DFT results

Formula & System & Method & Remark & Result \\
\hline
TiO2(110) (rutile, clean surface) & surface Ti atom (bonded to 5 O, and to Si of the adsorbate; 1.2 Å below the adsorbate-free surface's top heavy atom) beside the adsorbed product of the step Si2Cl6 → SiCl3* + SiCl3* (SiCl3 = trichlorosilyl), surface coverage 0.87 nm⁻² & HSE06 ΔSCF on r2SCAN+rVV10 geometries & its lab check passed, but had no case like this; the product may have lower forms; less sure for a transition metal in a compound & XPS chemical shift of Ti 2p3/2 from the substrate component -0.73 eV \\
clean TiN(100) & surface Ti atom (bonded to 5 N, and to Cl of the adsorbate; level with the adsorbate-free surface's top heavy atom; one of 4 alike) beside intact adsorbed WCl5, surface coverage 0.86 nm⁻² & RPBE ΔSCF on r2SCAN+rVV10 geometries & its lab check passed, but had no case like this & XPS chemical shift of Ti 2p3/2 from the substrate component 0.06 eV \\
pristine W(110) & Ti atom (in ClTi; bonded to Cl, and to 4 W of the surface) of the adsorbed product of the step TiCl2* → TiCl* + Cl* (earlier: TiCl4 dissociates at its bond to Cl, then the fragment gives Cl to the face), surface coverage 0.88 nm⁻² & r2SCAN ΔSCF on r2SCAN+rVV10 geometries & not checked against measurements; the product may have lower forms; less sure for a transition metal in a compound & work-function-corrected Ti 2p3/2 binding energy shift vs. Ti with 4 bonded Cl neighbours in TiCl4 vapour (Φ of the adsorbate-free surface added) -6.17 eV; initial-state Ti 2p3/2 binding energy shift (vs. Ti bound to 4 Cl in gaseous TiCl4, work function of the adsorbate-free surface added) -2.47 eV; final-state (FS) term of the Ti 2p3/2 CLS (ref. Ti bound to 4 Cl in TiCl4 gas, adsorbate-free surface WF added) -3.70 eV \\
OH-covered 4H-SiC (0001) face (one OH per topmost silicon atom) & Ti atom (in C6H18N3Ti; bonded to 3 N, and to O of the surface) of the adsorbed product of the step O-H* + Ti(NMe2)4 → O-Ti(NMe2)3* + HNMe2, surface coverage 1.02 nm⁻² & r2SCAN ΔSCF on r2SCAN+rVV10 geometries & not checked against measurements; an idealized termination; the product may have lower forms; less sure for a transition metal in a compound & core-level Ti 2p3/2 binding-energy shift (relative to Ti bonded to 4 N in gaseous Ti(NMe2)4) 0.68 eV; initial-state part of the Ti 2p3/2 shift (relative to Ti bonded to 4 N in gaseous Ti(NMe2)4) 1.59 eV; final-state (screening) part of the Ti 2p3/2 shift (relative to Ti bonded to 4 N in gaseous Ti(NMe2)4) -0.91 eV \\